Computed values

- low quartz (silicon(IV) oxide), Nb_Si defect, charge -1, spin 1, about C2 symmetry, nucleus: O with 2 Si at 1.61 to 1.63 Å, 3.4 Å from the atom with the most spin, mean of 2 alike: DFT-HSE06 ¹⁷O Fermi contact term -0.55 MHz, ¹⁷O axial hyperfine parameter b with A∥ = a + 2b -0.37 MHz, nuclear quadrupole coupling constant of ¹⁷O -5.46 MHz, η_Q 0.19, atomic spin population (Voronoi partitioning) 0.009 electrons, PAW-sphere p spin population of the atom 0.001 electrons